Computed values

With DFT-PBE, we obtain for an intermetallic AgAl(11$\bar{2}$0) slab [P$\bar{6}$m2, no. 187] (thickness t = 10.4 Å) a surface energy of 0.83 J/m2. With DFT-r2SCAN, we obtain for the (110) facet of barium iron sulfide BaFe$_2$S$_3$ [Cmcm, no. 63] (thickness t = 6.8 Å) (remark: doubtful: it includes the strain energy of another functional's geometry) a surface energy of 0.42 J/m2. With HSE06@PBE, we obtain for a scheelite hafnium germanate(101) slab (thickness t = 8.8 Å) a calculated band gap of 5.12 eV. Calculations on an intermetallic MnFe$_2$Co(010) slab [Imm2, no. 44] (thickness t = 4.0 Å) with DFT-PBE yield a net moment of 2.63 μB/atom. Experiment gives SnO2 (P42/mnm) an electron affinity of 4.8 eV. With HSEsol, we obtain for a tetragonal rutile tin dioxide(100) slab (thickness t = 7.1 Å) an electron affinity of 6.17 eV. With vdW-DF-cx, we obtain for a nanosheet of MoSSe [P$\bar{3}$m1, no. 164] (N = 5 layers) a calculated smallest direct gap of 1.051 eV. Calculations on the (11$\bar{2}$0) facet of strontium disilicide (SrSi$_2$) [R$\bar{3}$m, no. 166] (thickness t = 7.8 Å) with PET-MAD-S 1.6 (machine-learned potential) yield a surface energy of 0.99 J/m2. With r²SCAN+D4, we obtain for the (10$\bar{1}$0) facet of cesium cadmium bromide (CsCdBr$_3$) [P6$_3$/mmc, no. 194] (thickness t = 19.8 Å) an ionization energy of 6.08 eV. With DFT-PBEsol, we obtain for the (11$\bar{2}$0) facet of magnesium cadmium zinc sulfide MgCdZn$_2$S$_4$ [P3m1, no. 156] (thickness t = 7.8 Å) a surface energy of 0.45 J/m2. With DFT-PBE, we obtain for BaGe3 [P63/mmc] (remark: doubtful: it includes the strain energy of another functional's geometry) an energy of formation of -0.34 eV/atom. In the lab, Ag5Pb2O6 (P-31m) shows a = 5.932, c = 6.41 Å. Calculations on the silver lead oxide Ag$_5$Pb$_2$O$_6$ [P$\bar{3}$1m, no. 162] with DFT-PBEsol yield a lattice constant a of 5.914 Å and a lattice constant c of 6.427 Å. With DFT-PBEsol, we obtain for a neutral Ga vacancy defect (site 4 of 4) in ordered Ga$_{0.5}$Al$_{0.5}$N [Pm, no. 6] (32-atom supercell) (remark: doubtful: the moment doesn't fit the electron count, so bands are partly filled on this k-mesh) a calculated widest gap near the Fermi level of 1.994 eV and a calculated gap between filled and empty levels of 0.000 eV. With DFT (LDA), we obtain for the (11-20) surface of Pb2SSe [P3m1] (4.2 Å film) an ionization energy of 4.99 eV. With AM05, we obtain for GaAlPSb [R3m, no. 160] (biaxially strained by -2.25% in the ordered crystal's own (0001) plane) a density of states within about 0.4 eV of the Fermi level of 0.059 states/eV per atom. With HSE06@PBE, we obtain for the (010) facet of gold(III) oxide (Au$_2$O$_3$) [Fdd2, no. 43] (thickness t = 12.8 Å) (remark: doubtful: the step to a band edge, which was taken from another method's bands, may not hold here) a calculated smallest direct gap of 1.202 eV. With DFT (LDA), we obtain for copper (Cu) a density of states within about 0.4 eV of the Fermi level of 0.309 states/eV per atom.